When an O vacancy with added S near the interface of amorphous SiO2 on amorphous InGaZnO4 (1.3 Å into the amorphous InGaZnO4 from interface 1) is calculated with r2SCAN (remark: one site in one model; shallow levels aren't counted; the passivant doesn't stay bonded at the defect; includes a wider rearrangement of the stack; a more oxidized form may be more stable; its depth differs with its charge), the q(EF = E_VBM), a-InGaZnO4 is 6 e.
When near-interface N_O in an a-Al2O3/a-InGaZnO4 stack (0.6 Å into the amorphous InGaZnO4 from interface 2) is calculated with HSE06 (remark: one site in one model; shallow levels aren't counted; includes a wider rearrangement of the stack; a more oxidized form may be more stable; its depth differs with its charge), the q(EF = E_VBM), a-InGaZnO4 is 5 e and the equilibrium defect charge in the n-type limit, EF = EC of amorphous InGaZnO4 is -1 e.